DFT-PBEsol predicts that Ga5PtW2 (space group #123) has an E_form of 0.11 eV atom⁻¹. AM05 gives Ge4NiPt7Si4 (space group #6) (remark: doubtful: it includes the strain energy of another functional's geometry) an E_form of -0.53 eV atom⁻¹. DFT-PBE predicts that Al2Co2GaNd (space group #63) has an E_form of -0.47 eV atom⁻¹. DFT-r2SCAN gives HgNa2Sn (space group #216) an E_form of -0.26 eV atom⁻¹. PBE+U predicts that KLi2Mn6O12 (space group #147) has an E_form of -2.00 eV atom⁻¹. rVV10 predicts that Al6CoCu2 (space group #164) (remark: doubtful: it includes the strain energy of another functional's geometry) has an E_form of -0.22 eV atom⁻¹. DFT-r2SCAN predicts that MoReS4 (space group #187) (remark: doubtful: it includes the strain energy of another functional's geometry) has an E_form of -0.67 eV atom⁻¹. DFT-PBE predicts that Ga5InN5Sb (space group #156) has an E_form of -0.29 eV atom⁻¹. DFT-PBEsol predicts that Al4CoNi2Rh (space group #74) has an E_form of -0.74 eV atom⁻¹. SevenNet-l3i5 (machine-learned potential) gives TiSn3S4Se4 (space group C2/m) an E_form of -0.55 eV atom⁻¹. MS2 gives Ni2CuSn (space group Fm-3m) (remark: doubtful: it includes the strain energy of another functional's geometry) an E_form of -0.17 eV atom⁻¹. WC gives Sn2Si2Ge3C (space group Fmm2) (remark: doubtful: it includes the strain energy of another functional's geometry) an E_form of 0.24 eV atom⁻¹. DFT (LDA) gives Li6NBr3 (space group C2/m) an E_form of -1.32 eV atom⁻¹. PET-MAD-S 1.6 (machine-learned potential) gives BInSb2 (space group #160) an E_form of 0.33 eV atom⁻¹. PBE+D3(BJ) gives ReS6Se2V3 (space group #156) an E_form of -0.79 eV atom⁻¹. DFT-r2SCAN predicts that S2SeZn3 (space group #8) has an E_form of -0.92 eV atom⁻¹.